With RPBE, we obtain for the Ni15Tb2Li2 (10-11) surface (space group R-3m, no. 166) an E_ads(H) from RPBE of -0.60 eV, a CH3 adsorption energy (RPBE) of 0.49 eV and a RPBE adsorption energy of H relative to that of CH3 of -1.09 eV.

Calculations on LiBiGe3Te5 (space group R3m) with G0W0 with spin-orbit coupling yield a theoretical energy band gap of 0.53 eV.

Calculations on the Ti5Si3C (11-20) surface (space group P63/mcm, no. 193) with r²SCAN yield a surface energy per unit area of 2.28 J m-2.

With r2SCAN+rVV10, we obtain for the (120) surface of LiInS2 (space group Pna21) a surface energy per unit area of 0.64 J m-2.